Relaxed structures from a DFT study of the reaction SiH2I2* → SiHI2* + H* on Si-terminated C54-TiSi2(111) precovered with 10.3 Cl per nm²

They can include metastable forms and reference structures, such as a clean host or a free molecule. Learned potentials proposed many of the starting structures, and made any amorphous part.

A slab (Cl14Si48Ti24), relaxed in rev-vdW-DF2 with the first 30 atoms held:
86
Lattice="11.8869 0 0 -3.2621 11.4608 0 0 0 25" pbc="T T F"
Si 0.07 2.651 6
Si 6.014 2.651 6
Si 2.945 6.471 6
Si 8.889 6.471 6
Si -0.123 10.292 6
Si 5.82 10.292 6
Si 3.042 1.896 6.934
Si 8.986 1.896 6.934
Si -0.026 5.716 6.934
Si 5.917 5.716 6.934
Si 2.849 9.536 6.934
Si 8.792 9.536 6.934
Ti 5.072 0.384 7.256
Ti 11.016 0.384 7.256
Ti 2.004 4.204 7.256
Ti 7.947 4.204 7.256
Ti -1.065 8.024 7.256
Ti 4.879 8.024 7.256
Ti -0.968 3.448 8.19
Ti 4.975 3.448 8.19
Ti 1.907 7.269 8.19
Ti 7.85 7.269 8.19
Ti -1.162 11.089 8.19
Ti 4.782 11.089 8.19
Si 1.062 1.936 8.512
Si 7.005 1.936 8.512
Si 3.937 5.757 8.512
Si 9.88 5.757 8.512
Si 0.868 9.577 8.512
Si 6.812 9.577 8.512
Si 3.941 1.236 9.446
Si 9.942 1.186 9.429
Si 0.965 5.017 9.408
Si 6.894 5.011 9.438
Si -2.135 8.831 9.423
Si 3.8 8.834 9.435
Si 8.908 3.437 9.712
Si 2.933 3.494 9.705
Si -0.159 7.248 9.651
Si 5.773 7.274 9.718
Si 2.649 11.146 9.664
Si 8.636 11.091 9.683
Si -0.015 2.669 10.558
Si 8.848 6.489 10.646
Si -0.273 10.312 10.551
Si 5.993 2.739 10.688
Si 5.786 10.333 10.713
Si 2.909 6.574 10.819
Ti -1.025 4.975 10.973
Ti 4.852 5.001 11.035
Ti 7.715 8.721 10.958
Ti 1.745 8.835 11.016
Ti 7.979 1.183 11.102
Ti 2.002 1.141 11.211
Ti 10.94 0.368 11.945
Ti 1.847 4.176 11.908
Ti 7.972 4.157 11.929
Si 6.834 6.33 11.947
Ti -1.2 7.972 11.872
Si 3.639 10.335 11.868
Ti 4.843 0.343 12.031
Si 3.982 2.769 12.034
Ti 4.845 8.086 12.003
Si 0.822 6.526 12.06
Si -2.316 10.189 12.082
Si 10.068 2.747 12.229
Si 0.441 2.383 13.111
Si 0.371 9.486 13.15
Si 6.758 1.776 13.152
Si 9.674 5.479 13.299
Cl 6.947 8.045 13.347
Si 4.252 5.152 13.397
Cl 2.868 0.287 13.497
Si 8.958 0.581 13.5
Cl 1.428 5.517 13.981
Cl -2.067 7.511 14.144
Cl 4.738 10.031 14.088
Cl 8.503 10.704 14.052
Cl 7.124 3.571 14.251
Cl 4.071 7.124 14.307
Cl 5.695 0.647 14.633
Cl 10.283 4.621 15.123
Cl 0.916 9.161 15.144
Cl 0.816 2.26 15.183
Cl 4.099 4.051 15.173
Cl 9.209 1.202 15.473
